Calculated properties

At the HSE level, S at the As position in monoclinic BaGa2As2 (barium gallium arsenide) in P2_1/c, monoclinic (4e (0.29, 0.11, 0.97)) (remark: further charges may be stable) shows an E(+/−) - E_VBM of 1.33 eV and an E_CBM - E(+/−) of 0.40 eV.